formula & symmetry & system & method & remark & result \\
\hline
Sn3Sb2Se6 & P-31m & +1.5% shear strain between [11-20] and [0001] & LDA & - & theoretical band-gap energy 0.0 eV \\
manganese copper cobalt selenide Mn₂CuCoSe₄ & P-42m & - & mBEEF & - & electronic density of states near the Fermi level (within about 0.2 eV) 0.940 states/eV per atom; spin polarization P close to the Fermi level -19.81 %; largest single-site spin moment (m_max) 3.964 Bohr magnetons \\
cobalt selenide CoSe₂ & C2/m & at 3 GPa & PBEsol & - & electronic density of states near the Fermi level (within about 0.2 eV) 0.318 states/eV per atom \\
Cr₃FeCo₄ intermetallic & P2/m & - & r²SCAN & - & mass density 8.992 g/cm^3; average nearest-neighbor distance 2.391 angstrom; unit cell dimension a 5.819 angstrom; lattice constant b 4.877 angstrom; length of lattice vector c 5.847 angstrom; lattice parameter β (conventional cell) 95.01 deg \\
Na4Y2ScInS8 & C2/m & on the lattice of Na4Y2ScInSe8 & B1WC & - & theoretical band-gap energy 2.0 eV \\
Fe₃Co₂Pt₆Ni intermetallic & Amm2 & at 1.5 GPa & PBEsol & - & maximum first-shell Ni–neighbour separation r_max 2.679 angstrom; volume change -0.609 % \\
Zn2STe & I-42d & - & HLE17 & - & harmonic average of the effective mass of holes over crystal directions 0.459 mₑ \\
L10 NiPt & P4/mmm & - & PBEsol & doubtful & magnetocrystalline anisotropy K per atom (K > 0 for an easy axis) 0.548 meV atom⁻¹; E_MCA/V (easy axis positive) 6.850 MJ/m³ \\